Simulation summary

r²SCAN predicts that Ba4PtZn3 (Pmm2) has an average Bader charge of Ba of 1.04 e, an average Bader charge of Pt of -1.65 e and an average Bader charge of Zn of -0.84 e.
r²SCAN predicts that HfTi2Ni9 (No. 123) has an average Bader charge of Hf of 1.60 e, an average Bader charge of Ti of 1.47 e and an average Bader charge of Ni of -0.50 e.
r²SCAN predicts that SrCoNi (No. 74) has an average Bader charge of Sr of 1.17 e, an average Bader charge of Co of -0.45 e and an average Bader charge of Ni of -0.72 e.
r2SCAN+rVV10 gives Rb2Hg3I8 (Cm) an average Bader charge of Rb of 0.84 e, an average Bader charge of Hg of 0.42 e and an average Bader charge of I of -0.37 e.
r2SCAN+rVV10 predicts that C9H10Br2O (No. 2) has an average Bader charge of C of 0.09 e, an average Bader charge of H of 0.06 e, an average Bader charge of O of -1.16 e and an average Bader charge of Br of -0.11 e.
r²SCAN gives SrPd2SnSb (No. 129) an average Bader charge of Sr of 1.43 e, an average Bader charge of Pd of -0.75 e, an average Bader charge of Sn of 0.19 e and an average Bader charge of Sb of -0.12 e.
r²SCAN predicts that NaAs (P21/c) has an average Bader charge of Na of 0.83 e and an average Bader charge of As of -0.83 e.
r²SCAN gives Sc2S (No. 62) an average Bader charge of Sc of 0.92 e and an average Bader charge of S of -1.77 e.